DFT results

crystal  space group  theory  remark  enthalpy of formation [eV/atom]
Zn₄Pd₄La₃  Immm  r2SCAN+D3(BJ)-ATM+SOC  doubtful: it includes the strain energy of another functional's geometry  -0.71
Mn2Zr2CSi2  I4/mmm  SevenNet-l3i5 (machine-learned potential)  -  -0.69